Relaxed structures from a DFT study of an ordered monolayer of the thiol C18H38S (R-SH → RS* + ½ H2, R = octadecyl) on bare WC(0001), ending in W

They can include metastable forms, forms that only their symmetry keeps from distorting, and reference structures, such as a clean host or a free molecule. Many lattices were held, and may come from another functional. Learned potentials proposed many of the starting structures, and made any amorphous part.

A slab (57 C, 74 H, 2 S and 28 W atoms), relaxed in rev-vdW-DF2 with the first 21 atoms held:
161
Lattice="-5.0353 5.8142 0 -2.5176 -7.2678 0 0 0 54" pbc="T T F"
W -2.518 -4.361 1
W -5.035 -2.907 1
W -2.518 -1.454 1
W -5.035 0 1
W 0 0 1
W -2.518 1.454 1
W -5.035 2.907 1
C -3.357 -5.814 2.416
C -3.357 -2.907 2.416
C -5.875 -1.454 2.416
C -0.839 -1.454 2.416
C -3.357 0 2.416
C -5.875 1.454 2.416
C -3.357 2.907 2.416
W -2.518 -4.361 3.833
W -5.035 -2.907 3.833
W -2.518 -1.454 3.833
W -5.035 0 3.833
W 0 0 3.833
W -2.518 1.454 3.833
W -5.035 2.907 3.833
C -3.355 -5.814 5.261
C -3.358 -2.911 5.261
C -5.874 -1.452 5.265
C -0.84 -1.455 5.263
C -3.36 -0.002 5.259
C -5.872 1.457 5.266
C -3.358 2.907 5.263
W -2.514 -4.358 6.688
W -5.035 -2.907 6.687
W -2.515 -1.456 6.681
W -5.036 -0.003 6.689
W -0.001 0.001 6.685
W -2.521 1.458 6.678
W -5.036 2.903 6.694
C -3.353 -5.796 8.107
C -3.338 -2.914 8.109
C -5.876 -1.451 8.147
C -0.849 -1.461 8.127
C -3.364 0.005 8.104
C -3.361 2.901 8.135
C -5.864 1.464 8.152
W -2.547 -4.349 9.522
W -5.006 -2.939 9.494
W -2.558 -1.429 9.472
W -4.988 -0.02 9.524
W -0.088 -0.003 9.489
W -2.485 1.433 9.467
W -5.018 2.93 9.554
S -5.833 1.339 11.293
S -4.111 4.598 11.299
H -3.162 2.138 12.42
H -4.186 -1.65 12.552
H -3.477 0.466 12.894
C -6.244 -2.025 13.009
H -6.546 -0.966 12.994
C -5.198 1.761 13.027
H -4.5 -3.281 13.12
C -3.704 1.515 13.16
H -5.487 2.811 13.181
C -4.769 -2.224 13.298
H -5.787 1.117 13.703
H -4.382 4.694 13.706
H -3.634 -5.123 14.032
H -2.295 -1.476 14.206
H -1.476 0.496 14.543
C -3.193 1.821 14.578
H -2.647 -3.126 14.72
C -4.365 -1.822 14.712
C -1.695 1.556 14.772
H -3.41 2.876 14.831
C -2.876 -2.066 14.942
H -4.606 -0.759 14.894
H -3.761 1.218 15.313
H -4.953 -2.398 15.454
H -6.683 0.766 15.722
H -5.373 4.411 15.854
C -3.736 -5.382 16.192
H -7.052 -0.889 16.209
H -5.74 2.754 16.339
C -2.248 -5.646 16.437
H -3.96 -4.322 16.416
C -2.414 -1.735 16.356
C -0.928 -2.003 16.576
H -2.639 -0.676 16.584
H -1.812 1.298 16.919
H -3.004 -2.329 17.082
H -4.744 0.833 17.394
H -5.941 -2.807 17.496
H -5.107 -0.823 17.879
C -6.83 0.492 17.864
H -3.785 2.803 17.976
C -5.499 4.124 17.995
H -2.027 -4.266 18.093
C -5.341 0.233 18.11
H -0.692 -0.634 18.233
C -4.012 3.859 18.215
H -2.391 -5.92 18.582
H -1.054 -2.292 18.714
H -3.992 -2.753 19.139
H -2.8 0.895 19.054
H -3.162 -0.763 19.535
C -4.883 0.553 19.536
H -4.35 -4.412 19.621
C -6.067 -3.096 19.635
C -3.393 0.293 19.771
H -5.114 1.609 19.77
C -4.58 -3.356 19.858
H -6.299 -2.04 19.874
H -5.475 -0.047 20.254
H -4.139 3.569 20.354
H -0.848 0.949 20.712
H -2.043 -2.694 20.792
H -1.208 -0.71 21.193
C -2.93 0.606 21.196
H -2.401 -4.353 21.274
C -4.121 -3.04 21.279
C -1.44 0.346 21.429
H -3.161 1.662 21.434
C -2.634 -3.298 21.509
H -4.355 -1.985 21.515
H -3.521 0.004 21.914
H -4.712 -3.643 21.997
H -6.452 -0.442 22.382
H -5.138 3.186 22.46
C -2.183 -2.979 22.932
H -6.809 -2.102 22.863
C -0.983 0.662 22.854
H -5.494 1.527 22.941
H -3.736 -5.551 23.09
C -7.047 -1.047 23.095
H -2.421 -1.924 23.165
C -5.732 2.582 23.174
H -2.777 -3.582 23.646
H -1.575 0.058 23.569
H -4.52 -0.351 24.058
H -3.211 3.278 24.131
H -4.857 -2.014 24.539
C -6.6 -0.726 24.522
H -3.547 1.613 24.602
C -5.287 2.902 24.6
C -5.11 -0.962 24.77
H -6.846 0.327 24.754
C -3.797 2.663 24.842
H -5.532 3.956 24.831
H -7.189 -1.332 25.237
H -5.877 2.296 25.314
H -2.58 -0.226 25.723
H -3.786 -3.874 25.778
C -4.669 -0.633 26.198
H -2.882 -1.886 26.274
H -1.562 1.732 26.33
C -3.351 2.983 26.269
C -3.172 -0.835 26.427
H -4.945 0.412 26.427
C -4.369 -4.485 26.487
H -3.628 4.026 26.506
H -5.241 -1.257 26.91
H -3.917 2.353 26.98
H -2.872 -0.55 27.448
H -4.062 -4.2 27.505

A slab (57 C, 74 H, 2 S and 28 W atoms), relaxed in rev-vdW-DF2 with the first 21 atoms held:
161
Lattice="-7.5529 -7.2678 0 2.5176 -4.3607 0 0 0 54" pbc="T T F"
W -5.035 -8.721 1
W -2.518 -7.268 1
W -5.035 -5.814 1
W 0 -5.814 1
W -2.518 -4.361 1
W 0 -2.907 1
W 0 0 1
C -3.357 -8.721 2.416
C -5.874 -7.268 2.416
C -0.839 -7.268 2.416
C -3.357 -5.814 2.416
C -0.839 -4.361 2.416
C 1.678 -2.907 2.416
C -0.839 -1.454 2.416
W -5.035 -8.721 3.833
W -2.518 -7.268 3.833
W -5.035 -5.814 3.833
W 0 -5.814 3.833
W -2.518 -4.361 3.833
W 0 -2.907 3.833
W 0 0 3.833
C -5.872 -10.173 5.272
C -3.359 -8.723 5.27
C -5.875 -7.268 5.269
C -0.84 -7.269 5.266
C -3.358 -5.815 5.272
C -0.842 -4.358 5.265
C -0.84 -1.454 5.265
W -5.035 -8.723 6.691
W -7.549 -7.268 6.688
W -2.517 -7.269 6.689
W -5.035 -5.815 6.691
W -0.001 -5.812 6.679
W -2.519 -4.362 6.684
W -0.002 -2.905 6.684
C -3.363 -8.715 8.131
C -5.863 -7.272 8.131
C -0.829 -7.264 8.126
C -0.842 -4.363 8.118
C -0.846 -1.443 8.115
C -5.872 -10.177 8.162
C -3.352 -5.816 8.157
W -5.025 -8.713 9.513
W -7.519 -7.3 9.512
W -2.484 -7.293 9.51
W -5.07 -5.799 9.508
W -0.001 -5.816 9.468
W -2.49 -4.328 9.507
W -0.067 -2.894 9.497
S -3.453 -6.019 11.318
S 1.49 -3.189 11.31
H -2.178 -3.792 11.687
H -4.675 -8.329 11.824
H -0.638 -5.638 12.283
C -2.543 -4.656 12.304
C -5.199 -9.133 12.388
H -6.006 -6.035 12.557
H -6.031 -8.666 12.941
C -1.386 -5.301 13.036
H -3.333 -4.253 12.958
C -4.213 -9.91 13.239
H -0.373 -3.45 13.541
H -1.73 -6.22 13.551
H -2.968 -8.213 13.75
H -4.746 -10.73 13.757
H 1.231 -5.307 13.942
C -0.71 -4.373 14.049
H -4.212 -5.956 14.242
C -3.454 -9.066 14.263
C 0.475 -5.069 14.718
H -1.445 -4.06 14.816
H -4.159 -8.625 14.995
C -4.921 -5.547 14.988
H 0.14 -6.048 15.117
H -5.413 -6.431 15.437
H 1.47 -3.291 15.476
H -3.698 -3.882 15.649
H -7.017 -8.156 15.667
C 1.131 -4.278 15.848
H -2.342 -5.981 15.906
C -4.146 -4.804 16.073
C -0.209 -0.673 16.461
H 0.381 -4.06 16.633
C -3.049 -5.665 16.698
H -0.559 -1.665 16.811
H -2.328 -8.821 16.861
H -3.497 -6.599 17.086
H -4.193 -10.59 17.28
H -5.179 -8.24 17.377
H -1.855 -4.019 17.445
C -7.071 -7.22 17.618
H -0.447 -6.103 17.574
C -2.275 -4.974 17.818
C -5.904 -8.024 18.189
C -1.151 -5.838 18.387
H 2.264 -4.108 18.419
H -6.273 -9.013 18.525
H -2.974 -4.695 18.632
H -1.571 -6.798 18.743
H -4.795 -6.354 19.012
H -3.307 -8.394 19.077
H 0.021 -4.197 19.176
C -5.176 -7.339 19.344
H -1.057 -1.906 19.259
C -0.384 -5.168 19.525
C -4.021 -8.173 19.896
C 0.754 -6.025 20.076
H -4.406 -9.158 20.228
H -5.895 -7.122 20.158
H -1.086 -4.919 20.345
H -2.168 -2.636 20.418
H -2.886 -6.523 20.719
H -3.935 -4.217 20.768
H 1.907 -4.38 20.885
H 0.848 -2.08 20.953
C -3.275 -7.505 21.05
C -1.006 -0.998 21.223
C -2.124 -8.351 21.592
C 0.139 -1.847 21.771
H -3.986 -7.285 21.87
H -5.033 -4.972 21.926
H 0.803 -5.126 22.043
H -0.258 -2.823 22.111
H -0.97 -6.711 22.406
H -2.034 -4.413 22.467
H -6.269 -7.465 22.581
H -4.804 -9.521 22.661
C -1.368 -7.688 22.742
C -6.663 -8.444 22.92
C -2.742 -4.181 23.287
C -5.517 -9.288 23.476
H -2.075 -7.458 23.561
H -3.141 -5.16 23.621
H 0.178 -0.943 23.736
H 1.64 -2.996 23.817
H -1.582 -2.547 24.102
H -0.131 -4.606 24.187
H -4.375 -7.636 24.28
H -5.437 -5.343 24.385
C -1.987 -3.52 24.439
C -4.772 -8.611 24.625
C -0.851 -4.376 24.997
C -3.631 -9.451 25.195
H -1.254 -5.355 25.325
H -2.697 -3.283 25.253
H -5.488 -8.371 25.435
H -4.032 -10.417 25.556
H 0.295 -2.746 25.834
H 1.753 -4.827 25.937
H -2.473 -7.798 25.966
H -3.54 -5.526 26.13
C -0.112 -3.72 26.163
C -2.88 -8.76 26.333
C 1.014 -4.588 26.72
C -4.268 -5.249 26.911
H -0.836 -3.49 26.966
H -3.596 -8.498 27.133
H 0.623 -5.545 27.103
H -4.659 -6.186 27.341
H 1.548 -4.088 27.544
H -3.722 -4.717 27.705
